First-principles data

At the r2SCAN level, a Bi1 In1 O3(001) slab (space group Cmc21) shows a surface energy γ of 0.70 J m⁻².
According to r2SCAN+rVV10, the (010) surface of Hg2PoTe (space group Cmmm) has a surface energy γ of 0.19 J m⁻².